Relaxed structures from a DFT study of interstitial Al at the C core of the basal 90° Shockley partial in SiC (P63mc)

They can include metastable forms and reference structures, such as a clean host or a free molecule. Learned potentials proposed many of the starting structures, and made any amorphous part.

The defect in the dipole's cell (AlC448Si448, charge +1), relaxed in r2SCAN:
897
Lattice="19.5527 -20.1928 -1.5565 17.7566 20.1928 1.5522 0 0 12.3107" pbc="T T T"
C 8.875 -5.474 -0.058
Si 8.853 -2.348 -0.11
C 17.575 -17.965 -0.011
Si 19.366 -17.344 -0.004
C 19.455 -15.451 -0.006
Si 15.939 -14.79 -0.009
Si 21.244 -14.83 -0.006
C 15.97 -12.899 -0.01
C 21.285 -12.927 -0.009
Si 14.205 -12.266 -0.011
Si 19.512 -12.29 -0.009
Si 24.854 -12.32 -0.016
C 14.202 -10.39 -0.013
C 19.521 -10.398 -0.011
C 24.867 -10.409 -0.012
Si 12.427 -9.775 -0.014
Si 17.743 -9.764 -0.011
Si 23.084 -9.763 -0.011
Si 28.432 -9.765 -0.014
C 12.406 -7.895 -0.021
C 17.721 -7.87 -0.013
C 23.076 -7.852 -0.01
C 28.439 -7.838 -0.008
Si 8.877 -7.334 -0.033
Si 14.168 -7.269 -0.016
Si 19.491 -7.243 -0.012
Si 24.857 -7.204 -0.008
Si 30.229 -7.207 -0.016
C 14.124 -5.386 -0.017
C 19.439 -5.352 -0.012
C 24.829 -5.292 -0.004
C 30.253 -5.292 -0.02
Si 5.38 -4.836 -0.003
Si 10.618 -4.821 -0.033
Si 15.877 -4.746 -0.014
Si 21.205 -4.71 -0.012
Si 32.071 -4.69 -0.01
Si 26.617 -4.622 0.031
C 5.443 -2.964 0.016
C 10.594 -2.942 -0.041
C 15.781 -2.853 -0.011
C 21.094 -2.814 -0.016
C 32.151 -2.785 -0.015
Si 3.747 -2.256 0.031
Si 14 -2.258 -0.01
Si 19.279 -2.2 -0.012
Si 24.647 -2.119 0.01
Si 30.366 -2.107 -0.028
C 13.861 -0.362 0.02
C 19.078 -0.313 -0.01
C 35.989 -0.306 0
C 26.563 -2.687 0.09
C 3.977 -0.362 0.109
Si 5.86 0.185 0.146
Si 12.115 0.229 0.089
Si 27.174 0.54 0.368
C 8.027 -3.051 1.415
Si 9.278 0.229 1.391
Si 25.087 0.535 1.4
C 20.226 -17.983 1.539
C 22.122 -15.472 1.536
C 16.806 -15.429 1.53
Si 23.922 -14.863 1.529
Si 18.584 -14.808 1.531
C 23.958 -12.951 1.526
C 13.327 -12.874 1.529
C 18.624 -12.912 1.529
Si 16.856 -12.277 1.528
Si 22.18 -12.302 1.529
C 11.548 -10.398 1.525
C 16.859 -10.393 1.526
C 22.192 -10.401 1.529
C 27.54 -10.417 1.525
Si 9.771 -9.796 1.523
Si 15.083 -9.767 1.525
Si 20.409 -9.765 1.528
Si 25.759 -9.762 1.527
C 9.759 -7.927 1.512
C 15.06 -7.882 1.522
C 20.392 -7.865 1.528
C 25.76 -7.84 1.53
Si 11.519 -7.299 1.518
Si 16.824 -7.254 1.525
Si 22.168 -7.231 1.529
Si 27.545 -7.193 1.535
C 6.237 -5.473 1.529
C 11.489 -5.424 1.513
C 16.772 -5.367 1.526
C 22.12 -5.335 1.529
C 27.553 -5.273 1.547
Si 8.004 -4.889 1.478
Si 13.231 -4.77 1.521
Si 18.53 -4.727 1.526
Si 23.894 -4.68 1.532
Si 29.378 -4.658 1.533
C 13.149 -2.875 1.524
C 18.42 -2.833 1.527
C 23.781 -2.785 1.533
C 29.448 -2.761 1.533
Si 11.368 -2.285 1.518
Si 16.622 -2.217 1.532
Si 21.948 -2.178 1.528
Si 33.101 -2.173 1.529
C 21.707 -0.295 1.525
C 33.345 -0.28 1.503
Si 19.914 0.328 1.533
Si 35.143 0.336 1.528
Si 29.92 0.397 1.525
C 8.975 2.116 1.499
C 14.399 2.18 1.539
C 19.74 2.22 1.534
C 24.918 2.387 1.549
Si 10.758 2.773 1.542
Si 16.179 2.827 1.536
Si 21.484 2.865 1.535
Si 31.856 2.898 1.545
C 5.258 4.676 1.541
C 10.702 4.664 1.531
C 16.082 4.714 1.538
C 21.407 4.749 1.542
C 31.921 4.785 1.545
Si 7.061 5.297 1.522
Si 12.485 5.324 1.538
Si 17.854 5.357 1.539
Si 23.156 5.405 1.55
Si 28.43 5.465 1.548
C 7.084 7.216 1.53
C 12.452 7.229 1.537
C 17.805 7.25 1.541
C 23.123 7.283 1.547
C 28.429 7.331 1.543
Si 10.661 7.858 1.54
Si 16.022 7.872 1.542
Si 21.347 7.886 1.544
Si 26.654 7.923 1.548
C 10.659 9.77 1.542
C 16.007 9.763 1.544
C 21.327 9.762 1.543
C 26.644 9.785 1.539
Si 14.23 10.405 1.545
Si 19.556 10.392 1.544
Si 24.868 10.388 1.541
C 14.245 12.308 1.548
C 19.561 12.279 1.546
C 24.863 12.257 1.538
Si 16.032 12.928 1.548
Si 21.335 12.887 1.546
C 2.853 -2.885 1.558
Si 6.327 -2.386 1.559
Si 27.658 -2.093 1.607
C 11.128 -0.392 1.561
C 1.305 -0.323 1.566
C 16.424 -0.328 1.55
Si 3.104 0.291 1.593
Si 14.621 0.288 1.584
C 3.353 2.182 1.56
C 30.083 2.292 1.559
Si 5.188 2.772 1.557
Si 26.668 2.995 1.6
C 26.67 4.851 1.573
C 16.081 14.821 1.552
C 21.365 14.765 1.551
Si 17.874 15.444 1.554
C 17.981 17.339 1.563
Si 16.235 17.992 1.557
C 28.152 -0.239 1.738
C 6.687 -0.554 1.81
C 8.207 -0.555 2.606
Si 8.771 -2.374 2.947
C 8.867 -5.481 3.032
Si 10.602 -4.82 3.048
Si 24.688 -2.123 3.042
C 24.422 -0.239 2.997
C 30.81 -0.248 3.016
Si 22.571 0.358 3.042
Si 7.928 2.73 3.025
C 7.957 4.643 3.046
C 17.569 -17.963 3.069
Si 19.362 -17.341 3.074
C 19.453 -15.448 3.072
Si 15.95 -14.777 3.069
Si 21.242 -14.826 3.073
C 15.977 -12.892 3.068
C 21.284 -12.925 3.069
Si 14.208 -12.269 3.069
Si 19.511 -12.289 3.069
Si 24.855 -12.32 3.065
C 14.204 -10.393 3.065
C 19.52 -10.397 3.068
C 24.867 -10.408 3.067
Si 12.429 -9.781 3.062
Si 17.741 -9.765 3.066
Si 23.084 -9.763 3.067
Si 28.431 -9.765 3.067
C 12.41 -7.906 3.053
C 17.719 -7.872 3.065
C 23.076 -7.852 3.067
C 28.438 -7.837 3.075
Si 8.876 -7.34 3.052
Si 14.168 -7.273 3.058
Si 19.49 -7.244 3.066
Si 24.858 -7.206 3.068
Si 30.229 -7.208 3.076
C 14.125 -5.393 3.055
C 19.436 -5.354 3.066
C 24.832 -5.296 3.068
C 30.254 -5.292 3.084
Si 5.386 -4.835 3.078
Si 15.872 -4.743 3.063
Si 21.203 -4.712 3.067
Si 32.077 -4.698 3.075
Si 26.62 -4.625 3.075
C 5.458 -2.96 3.099
C 10.552 -2.921 3.052
C 15.768 -2.847 3.065
C 21.087 -2.819 3.066
C 32.169 -2.803 3.08
C 26.572 -2.692 3.078
Si 3.75 -2.262 3.095
Si 13.977 -2.244 3.071
Si 19.274 -2.201 3.067
Si 30.403 -2.111 3.07
C 3.935 -0.361 3.129
C 13.711 -0.358 3.118
C 19.067 -0.315 3.064
C 35.974 -0.304 3.081
Si 0.472 0.317 3.102
Si 17.276 0.312 3.076
Si 32.551 0.363 3.054
C 6.065 2.118 3.09
C 11.68 2.126 3.083
C 17.088 2.206 3.07
C 22.366 2.246 3.075
C 32.707 2.258 3.078
C 27.529 2.381 3.147
Si 2.483 2.825 3.101
Si 13.473 2.79 3.083
Si 18.844 2.845 3.07
Si 24.081 2.931 3.098
Si 34.481 2.873 3.079
Si 29.278 3.004 3.093
C 13.39 4.684 3.074
C 18.754 4.73 3.076
C 24.039 4.802 3.099
C 29.303 4.857 3.083
Si 9.763 5.283 3.071
Si 15.172 5.34 3.078
Si 20.513 5.374 3.079
Si 25.79 5.449 3.106
Si 31.072 5.443 3.083
C 9.763 7.206 3.075
C 15.129 7.239 3.079
C 20.469 7.261 3.081
C 25.774 7.316 3.091
Si 7.98 7.858 3.075
Si 13.341 7.864 3.08
Si 18.69 7.878 3.08
Si 23.998 7.905 3.085
Si 29.312 7.928 3.082
C 13.332 9.767 3.083
C 18.671 9.762 3.082
C 23.984 9.771 3.08
Si 11.553 10.42 3.082
Si 16.898 10.398 3.082
Si 22.209 10.385 3.082
C 11.563 12.341 3.086
C 16.91 12.294 3.086
C 22.208 12.262 3.083
Si 18.689 12.912 3.086
Si 23.98 12.857 3.08
Si 13.36 12.951 3.085
C 13.4 14.849 3.087
C 18.734 14.8 3.092
Si 20.516 15.415 3.093
Si 15.207 15.465 3.09
C 15.309 17.363 3.092
Si 18.88 17.972 3.105
Si 5.727 0.223 3.181
Si 11.83 0.225 3.169
Si 27.875 0.567 3.442
Si 8.287 0.202 4.369
C 8.031 -3.017 4.527
Si 29.965 0.544 4.473
C 8.792 2.073 4.534
C 20.224 -17.981 4.613
Si 22.033 -17.363 4.62
C 22.121 -15.47 4.613
C 16.804 -15.432 4.609
Si 23.921 -14.861 4.61
Si 18.583 -14.809 4.611
C 23.958 -12.951 4.606
C 13.324 -12.882 4.607
C 18.623 -12.913 4.609
Si 16.856 -12.278 4.608
Si 22.18 -12.302 4.608
C 11.551 -10.4 4.603
C 16.858 -10.393 4.606
C 22.192 -10.402 4.607
C 27.539 -10.419 4.604
Si 9.773 -9.804 4.6
Si 15.083 -9.767 4.604
Si 20.41 -9.765 4.606
Si 25.76 -9.762 4.606
C 9.763 -7.941 4.588
C 15.058 -7.881 4.6
C 20.393 -7.864 4.605
C 25.759 -7.838 4.609
Si 11.522 -7.313 4.589
Si 16.823 -7.253 4.603
Si 22.171 -7.228 4.606
Si 27.541 -7.183 4.614
C 6.242 -5.475 4.605
C 11.498 -5.445 4.58
C 16.77 -5.367 4.602
C 22.127 -5.33 4.605
C 27.531 -5.249 4.625
Si 8.003 -4.878 4.571
Si 13.241 -4.789 4.597
Si 18.528 -4.727 4.604
Si 23.905 -4.673 4.605
Si 29.333 -4.607 4.61
C 2.855 -2.878 4.629
C 13.173 -2.906 4.601
C 18.417 -2.833 4.604
C 23.815 -2.77 4.596
C 29.33 -2.633 4.606
Si 11.402 -2.359 4.62
Si 6.342 -2.317 4.63
Si 16.619 -2.216 4.604
Si 21.961 -2.176 4.597
Si 33.11 -2.174 4.611
C 1.325 -0.323 4.646
C 16.425 -0.327 4.606
C 21.713 -0.295 4.571
C 33.342 -0.281 4.609
Si 14.618 0.291 4.617
Si 19.92 0.327 4.589
Si 35.136 0.338 4.619
Si 25.127 0.386 4.597
C 3.36 2.18 4.646
C 14.42 2.185 4.605
C 19.738 2.22 4.606
C 24.965 2.285 4.63
C 30.141 2.395 4.622
Si 10.691 2.686 4.599
Si 5.193 2.773 4.645
Si 16.185 2.829 4.608
Si 21.479 2.866 4.611
Si 31.89 2.941 4.619
C 10.663 4.619 4.609
C 5.258 4.677 4.628
C 16.087 4.716 4.613
C 21.405 4.751 4.617
C 26.668 4.838 4.649
C 31.941 4.814 4.62
Si 7.062 5.294 4.605
Si 12.464 5.301 4.612
Si 17.856 5.359 4.615
Si 23.151 5.418 4.625
Si 28.43 5.454 4.632
C 7.083 7.216 4.613
C 12.441 7.216 4.615
C 17.806 7.251 4.618
C 23.12 7.291 4.623
C 28.429 7.323 4.623
Si 10.658 7.857 4.614
Si 16.022 7.873 4.617
Si 21.345 7.888 4.621
Si 26.655 7.919 4.626
C 10.658 9.77 4.619
C 16.007 9.765 4.62
C 21.326 9.763 4.621
C 26.645 9.78 4.616
Si 14.23 10.406 4.62
Si 19.556 10.393 4.621
Si 24.868 10.382 4.619
C 14.244 12.31 4.623
C 19.561 12.28 4.624
C 24.862 12.251 4.617
Si 16.032 12.929 4.624
Si 21.336 12.888 4.624
C 16.079 14.821 4.628
C 21.368 14.766 4.629
Si 17.872 15.445 4.631
C 17.976 17.342 4.639
Si 16.229 17.992 4.634
Si 27.38 -2.066 4.673
C 6.542 -0.418 4.731
Si 3.141 0.288 4.676
Si 26.674 2.976 4.674
C 11.017 -0.526 4.817
C 26.899 -0.234 4.798
C 9.478 -0.554 5.539
Si 8.954 -2.391 5.991
C 17.574 -17.965 6.145
Si 15.939 -14.791 6.147
C 15.97 -12.9 6.146
C 21.285 -12.927 6.148
Si 14.206 -12.267 6.145
Si 19.512 -12.29 6.147
Si 24.856 -12.324 6.145
C 14.204 -10.392 6.143
C 19.521 -10.398 6.145
C 24.868 -10.411 6.145
Si 12.428 -9.78 6.142
Si 17.742 -9.764 6.144
Si 23.085 -9.764 6.145
Si 28.432 -9.764 6.142
C 12.407 -7.903 6.137
C 17.72 -7.871 6.142
C 23.077 -7.853 6.145
C 28.439 -7.837 6.148
Si 8.878 -7.355 6.125
Si 14.168 -7.274 6.141
Si 19.491 -7.243 6.143
Si 24.857 -7.204 6.147
Si 30.229 -7.207 6.139
C 8.881 -5.506 6.101
C 14.125 -5.395 6.141
C 19.439 -5.353 6.141
C 30.253 -5.292 6.135
Si 10.634 -4.88 6.137
Si 5.383 -4.833 6.138
Si 15.875 -4.745 6.142
Si 21.205 -4.71 6.142
Si 32.071 -4.69 6.145
C 5.447 -2.952 6.14
C 10.642 -3.045 6.146
C 15.778 -2.852 6.144
C 21.095 -2.814 6.137
C 32.15 -2.785 6.141
Si 13.994 -2.248 6.143
Si 19.281 -2.2 6.138
Si 30.365 -2.107 6.128
C 19.087 -0.313 6.135
C 24.243 -0.264 6.1
C 35.981 -0.306 6.149
C 30.632 -0.215 6.08
Si 17.287 0.314 6.137
Si 22.504 0.349 6.123
Si 32.484 0.373 6.127
C 11.715 2.129 6.122
C 17.095 2.207 6.144
C 22.356 2.245 6.146
Si 7.954 2.716 6.111
Si 13.495 2.805 6.133
Si 18.85 2.844 6.147
C 7.966 4.636 6.141
C 13.399 4.695 6.147
Si 9.767 5.286 6.143
Si 15.179 5.346 6.149
Si 19.365 -17.344 6.153
C 19.455 -15.451 6.151
Si 21.243 -14.83 6.152
C 24.829 -5.292 6.151
Si 26.617 -4.622 6.186
C 26.564 -2.687 6.245
Si 3.749 -2.255 6.171
Si 24.647 -2.119 6.165
C 4 -0.359 6.232
C 13.807 -0.356 6.156
Si 12.007 0.236 6.19
Si 0.46 0.319 6.165
C 6.097 2.124 6.201
C 32.695 2.259 6.157
C 27.518 2.357 6.226
Si 24.075 2.935 6.152
Si 34.477 2.87 6.161
Si 29.27 2.952 6.176
C 18.757 4.73 6.153
C 24.036 4.804 6.157
C 29.296 4.826 6.169
Si 20.515 5.373 6.157
Si 25.789 5.446 6.18
Si 31.065 5.431 6.161
C 9.764 7.209 6.152
C 15.132 7.244 6.155
C 20.47 7.261 6.159
C 25.774 7.314 6.167
Si 7.981 7.856 6.154
Si 13.343 7.865 6.152
Si 18.692 7.879 6.157
Si 23.998 7.902 6.163
Si 29.313 7.928 6.16
C 13.335 9.766 6.157
C 18.671 9.763 6.159
C 23.983 9.768 6.159
Si 11.556 10.415 6.158
Si 16.898 10.399 6.159
Si 22.209 10.384 6.16
C 11.569 12.33 6.163
C 16.91 12.295 6.163
C 22.209 12.262 6.161
Si 13.362 12.948 6.164
Si 18.689 12.913 6.163
Si 23.983 12.855 6.157
C 13.405 14.846 6.168
C 18.734 14.801 6.168
Si 20.516 15.418 6.168
Si 15.209 15.464 6.168
C 15.313 17.361 6.172
Si 18.881 17.973 6.18
Si 5.868 0.223 6.296
Si 27.174 0.539 6.524
Si 9.414 0.198 7.371
C 8.035 -3.045 7.523
Si 8.008 -4.888 7.617
Si 25.086 0.535 7.556
C 9.012 2.092 7.578
Si 10.793 2.777 7.644
C 20.228 -17.987 7.695
C 22.123 -15.477 7.693
C 16.806 -15.43 7.686
Si 23.923 -14.867 7.69
Si 18.583 -14.809 7.687
C 23.957 -12.955 7.685
C 13.327 -12.874 7.684
C 18.623 -12.912 7.685
Si 16.856 -12.278 7.684
Si 22.18 -12.303 7.686
C 11.549 -10.399 7.683
C 16.859 -10.394 7.682
C 22.193 -10.403 7.684
C 27.541 -10.417 7.681
Si 9.772 -9.8 7.682
Si 15.083 -9.769 7.682
Si 20.409 -9.766 7.684
Si 25.76 -9.762 7.683
C 9.76 -7.932 7.673
C 15.06 -7.883 7.679
C 20.392 -7.866 7.683
C 25.761 -7.84 7.686
Si 11.523 -7.311 7.684
Si 16.825 -7.254 7.681
Si 22.168 -7.231 7.684
Si 27.546 -7.192 7.691
C 6.238 -5.473 7.673
C 11.5 -5.445 7.687
C 16.774 -5.368 7.679
C 22.121 -5.336 7.683
C 27.553 -5.273 7.702
Si 13.238 -4.777 7.679
Si 18.532 -4.728 7.68
Si 23.894 -4.68 7.687
Si 29.378 -4.658 7.689
C 2.844 -2.89 7.694
C 13.168 -2.883 7.686
C 18.427 -2.835 7.678
C 23.781 -2.786 7.688
C 29.448 -2.761 7.689
Si 6.323 -2.395 7.677
Si 11.397 -2.295 7.672
Si 16.633 -2.216 7.678
Si 21.948 -2.178 7.682
Si 33.101 -2.173 7.685
C 11.195 -0.397 7.73
C 1.286 -0.324 7.699
C 16.456 -0.327 7.676
C 21.708 -0.295 7.679
C 33.344 -0.28 7.658
Si 3.075 0.292 7.706
Si 14.669 0.298 7.673
Si 19.916 0.327 7.684
Si 35.142 0.336 7.683
Si 29.921 0.397 7.681
C 3.353 2.182 7.718
C 14.429 2.192 7.672
C 19.74 2.22 7.688
C 30.083 2.291 7.715
C 24.917 2.387 7.704
Si 5.194 2.774 7.717
Si 16.194 2.834 7.68
Si 21.484 2.865 7.69
Si 31.856 2.898 7.701
C 5.259 4.675 7.71
C 10.709 4.671 7.679
C 16.091 4.721 7.688
C 21.407 4.749 7.697
C 31.922 4.785 7.7
C 26.67 4.851 7.728
Si 7.066 5.282 7.683
Si 12.493 5.332 7.684
Si 17.86 5.361 7.691
Si 23.157 5.404 7.705
Si 28.43 5.464 7.704
C 7.086 7.207 7.695
C 12.454 7.235 7.693
C 17.808 7.253 7.695
C 23.124 7.283 7.703
C 28.43 7.33 7.699
Si 10.662 7.86 7.689
Si 16.025 7.877 7.693
Si 21.347 7.885 7.699
Si 26.655 7.92 7.704
C 10.659 9.771 7.697
C 16.008 9.767 7.697
C 21.327 9.761 7.698
C 26.645 9.781 7.696
Si 14.231 10.406 7.696
Si 19.556 10.392 7.699
Si 24.867 10.38 7.697
C 24.862 12.246 7.694
C 14.244 12.309 7.702
C 19.561 12.28 7.701
Si 16.031 12.928 7.702
Si 21.336 12.887 7.7
C 16.079 14.82 7.706
C 21.367 14.766 7.702
Si 17.871 15.443 7.707
C 17.974 17.338 7.712
Si 16.23 17.992 7.709
Si 27.658 -2.094 7.763
Si 26.668 2.994 7.756
C 6.66 -0.558 7.886
C 28.152 -0.239 7.894
C 8.191 -0.541 8.54
Si 8.755 -2.341 9.055
Si 8.014 2.662 9.122
C 17.57 -17.965 9.225
Si 19.362 -17.344 9.23
C 19.453 -15.451 9.227
Si 15.949 -14.778 9.225
Si 21.241 -14.83 9.228
C 15.976 -12.892 9.224
C 21.283 -12.928 9.224
Si 14.208 -12.269 9.224
Si 19.511 -12.29 9.224
Si 24.858 -12.325 9.219
C 14.205 -10.393 9.222
C 19.521 -10.398 9.223
C 24.87 -10.412 9.222
Si 12.43 -9.781 9.222
Si 17.742 -9.765 9.222
Si 23.086 -9.765 9.223
Si 28.432 -9.763 9.222
C 12.413 -7.907 9.219
C 17.72 -7.872 9.22
C 23.077 -7.853 9.223
C 28.439 -7.836 9.23
Si 8.875 -7.328 9.207
Si 14.171 -7.272 9.217
Si 19.491 -7.244 9.221
Si 24.858 -7.205 9.224
Si 30.23 -7.207 9.232
C 8.863 -5.462 9.185
C 14.131 -5.391 9.215
C 19.437 -5.354 9.221
C 24.831 -5.295 9.223
C 30.255 -5.292 9.24
Si 5.376 -4.846 9.216
Si 10.6 -4.804 9.202
Si 15.88 -4.744 9.218
Si 21.204 -4.712 9.222
Si 32.078 -4.698 9.231
Si 26.62 -4.625 9.231
C 5.435 -2.983 9.213
C 10.542 -2.894 9.198
C 15.79 -2.85 9.219
C 21.089 -2.819 9.221
C 32.171 -2.803 9.236
C 26.572 -2.692 9.234
Si 3.727 -2.277 9.23
Si 14.012 -2.238 9.213
Si 19.278 -2.202 9.22
Si 24.687 -2.123 9.197
Si 30.404 -2.111 9.227
C 3.846 -0.376 9.235
C 13.855 -0.344 9.208
C 19.071 -0.316 9.217
C 35.976 -0.305 9.235
C 24.419 -0.239 9.153
C 30.811 -0.249 9.172
Si 12.078 0.279 9.193
Si 17.283 0.313 9.221
Si 22.568 0.358 9.199
Si 32.553 0.363 9.21
C 11.75 2.172 9.196
C 17.091 2.207 9.224
C 22.364 2.245 9.232
C 32.707 2.258 9.234
Si 13.529 2.824 9.21
Si 18.847 2.845 9.226
Si 34.481 2.872 9.235
Si 29.278 3.004 9.249
C 7.988 4.591 9.211
C 13.415 4.709 9.225
C 18.755 4.732 9.231
C 29.302 4.857 9.239
Si 9.779 5.296 9.207
Si 15.192 5.355 9.227
Si 20.514 5.374 9.235
Si 31.072 5.443 9.238
C 9.765 7.21 9.228
C 15.137 7.25 9.233
C 20.47 7.261 9.237
C 25.774 7.315 9.247
Si 7.981 7.858 9.231
Si 13.349 7.876 9.23
Si 18.691 7.879 9.235
Si 23.998 7.904 9.242
Si 29.312 7.928 9.239
C 13.335 9.773 9.236
C 18.671 9.762 9.237
C 23.983 9.77 9.237
Si 11.554 10.421 9.236
Si 16.898 10.399 9.237
Si 22.209 10.385 9.237
C 11.563 12.342 9.241
C 16.909 12.294 9.241
C 22.207 12.262 9.238
Si 18.688 12.911 9.241
Si 23.981 12.857 9.231
Si 13.36 12.951 9.24
C 13.4 14.85 9.242
C 18.731 14.798 9.244
Si 20.512 15.411 9.241
Si 15.207 15.465 9.245
C 15.309 17.363 9.247
Si 18.873 17.97 9.25
Si 5.607 0.172 9.256
Si 0.474 0.314 9.254
C 6.107 2.069 9.252
C 27.529 2.381 9.303
Si 2.485 2.819 9.258
Si 24.08 2.93 9.254
C 24.038 4.802 9.255
Si 25.789 5.448 9.262
Si 27.875 0.567 9.598
Al 7.876 0.145 10.378
Si 29.965 0.544 10.629
C 9.762 -7.927 10.744
Si 11.521 -7.295 10.747
C 11.494 -5.417 10.738
Si 7.997 -4.843 10.718
Si 13.243 -4.774 10.748
C 8.003 -2.961 10.669
C 13.175 -2.884 10.746
Si 11.406 -2.306 10.735
C 21.707 -0.295 10.73
Si 19.912 0.327 10.749
C 9.008 2.065 10.717
Si 10.842 2.845 10.702
C 20.228 -17.984 10.768
C 22.123 -15.476 10.764
C 16.804 -15.432 10.764
Si 23.923 -14.866 10.759
Si 18.583 -14.81 10.766
C 23.958 -12.954 10.757
C 13.323 -12.881 10.763
C 18.623 -12.913 10.764
Si 16.856 -12.277 10.764
Si 22.18 -12.303 10.761
C 11.549 -10.397 10.759
C 16.859 -10.393 10.762
C 22.193 -10.403 10.762
C 27.54 -10.419 10.757
Si 9.772 -9.796 10.756
Si 15.083 -9.766 10.76
Si 20.41 -9.765 10.761
Si 25.76 -9.761 10.761
C 15.06 -7.88 10.758
C 20.394 -7.864 10.76
C 25.759 -7.838 10.764
Si 16.825 -7.254 10.759
Si 22.171 -7.228 10.761
Si 27.541 -7.183 10.769
C 6.238 -5.46 10.758
C 16.774 -5.368 10.758
C 22.127 -5.33 10.761
C 27.531 -5.249 10.781
Si 18.532 -4.728 10.76
Si 23.905 -4.673 10.76
Si 29.333 -4.607 10.765
C 2.859 -2.88 10.786
C 18.423 -2.834 10.761
C 23.814 -2.77 10.752
C 29.331 -2.633 10.761
Si 6.261 -2.36 10.766
Si 16.63 -2.218 10.761
Si 21.959 -2.176 10.753
Si 33.113 -2.174 10.767
Si 27.38 -2.066 10.828
C 6.214 -0.528 10.819
C 11.417 -0.416 10.751
C 1.321 -0.326 10.804
C 16.448 -0.329 10.766
C 33.346 -0.282 10.765
Si 3.135 0.275 10.835
Si 14.661 0.294 10.761
Si 35.142 0.337 10.777
Si 25.126 0.386 10.753
C 3.374 2.167 10.798
C 14.426 2.187 10.761
C 19.734 2.219 10.765
C 24.965 2.285 10.786
C 30.141 2.395 10.777
Si 5.215 2.75 10.798
Si 16.195 2.832 10.766
Si 21.476 2.865 10.768
Si 31.89 2.941 10.775
Si 26.674 2.976 10.83
C 5.268 4.659 10.78
C 10.708 4.693 10.757
C 16.091 4.719 10.768
C 21.404 4.75 10.774
C 26.668 4.838 10.804
C 31.941 4.814 10.776
Si 7.073 5.269 10.756
Si 12.506 5.342 10.762
Si 17.86 5.36 10.771
Si 23.15 5.417 10.781
Si 28.43 5.454 10.787
C 7.089 7.2 10.765
C 12.456 7.238 10.77
C 17.808 7.252 10.774
C 23.12 7.291 10.78
C 28.429 7.324 10.78
Si 10.662 7.861 10.769
Si 16.025 7.876 10.774
Si 21.345 7.889 10.777
Si 26.655 7.921 10.783
C 10.66 9.772 10.774
C 16.008 9.766 10.777
C 21.326 9.764 10.777
C 26.644 9.782 10.774
Si 14.231 10.409 10.776
Si 19.554 10.392 10.777
Si 24.868 10.387 10.775
C 14.244 12.312 10.779
C 19.559 12.278 10.78
C 24.862 12.258 10.771
Si 16.032 12.929 10.78
Si 21.332 12.885 10.778
C 16.08 14.822 10.783
C 21.361 14.761 10.78
Si 17.873 15.445 10.785
C 17.978 17.343 10.793
Si 16.23 17.992 10.789
C 26.898 -0.234 10.953
Si 9.979 0.493 11.206
C 8.809 -0.476 12.068
C 30.632 -0.215 12.235
C 24.242 -0.264 12.256
Si 0.473 0.316 12.332
Si 17.274 0.312 12.312
Si 22.502 0.349 12.28
Si 32.485 0.374 12.282
C 6.132 2.094 12.343
C 11.679 2.123 12.283
C 17.087 2.205 12.309
C 22.356 2.245 12.302
C 32.695 2.259 12.313
Si 7.986 2.704 12.318
Si 2.484 2.821 12.33
Si 13.515 2.801 12.295
Si 18.846 2.842 12.308
Si 24.075 2.935 12.307
Si 34.477 2.87 12.317
Si 29.27 2.952 12.331
C 7.984 4.62 12.289
C 13.396 4.688 12.304
C 18.754 4.729 12.311
C 24.036 4.804 12.313
C 29.296 4.826 12.325
Si 9.778 5.297 12.308
Si 15.184 5.343 12.308
Si 20.514 5.373 12.314
Si 25.789 5.447 12.336
Si 31.065 5.432 12.316
C 9.767 7.211 12.308
C 15.132 7.241 12.311
C 20.469 7.26 12.315
C 25.773 7.315 12.323
Si 7.981 7.857 12.305
Si 13.347 7.872 12.313
Si 18.69 7.878 12.315
Si 23.998 7.905 12.319
Si 29.312 7.93 12.316
C 13.336 9.77 12.315
C 18.67 9.762 12.316
C 23.984 9.772 12.314
Si 11.556 10.416 12.315
Si 16.898 10.399 12.317
Si 22.21 10.387 12.315
C 11.569 12.33 12.319
C 16.909 12.295 12.319
C 22.21 12.266 12.316
Si 13.363 12.949 12.321
Si 18.689 12.912 12.319
Si 23.984 12.866 12.312
C 13.406 14.846 12.324
C 18.734 14.801 12.323
Si 20.517 15.415 12.325
Si 15.211 15.464 12.324
C 15.317 17.361 12.329
Si 18.883 17.971 12.337
C 27.519 2.357 12.381
